Ru$_{2}$CoPt$_{4}$Cu [P4/mmm] was studied in rVV10, where its bulk modulus equals 217 GPa.
SrLi$_{4}$Ge$_{3}$ [P4/mmm] was studied in MACE-MPA-0 (machine-learned potential), where its bulk modulus equals 24 GPa.
CdLa$_{5}$S$_{8}$ [I$\bar{4}$] was studied in r2SCAN meta-GGA, where its bulk modulus equals 65 GPa.
LiHg2GaTe4 [I-4] was studied in r2SCAN meta-GGA, where its bulk modulus equals 34 GPa.
Within DFT (PBEsol), MgV$_{2}$O$_{4}$ [Cmcm] (remark: not the ground state) is found to have a bulk modulus of 202 GPa.
ordered TiIn$_{0.5}$Al$_{0.5}$ [P4/mmm] was studied in HSE06 hybrid DFT, where its bulk modulus equals 115 GPa.
ordered TaMn$_{2}$Ge$_{0.5}$Si$_{0.5}$ [P4/mmm] was studied in PET-OMat-S (machine-learned potential), where its bulk modulus equals 222 GPa.
Within PET-OMat-S (machine-learned potential), Ni$_{4}$RhAl$_{5}$ [P4/mmm] is found to have a bulk modulus of 164 GPa.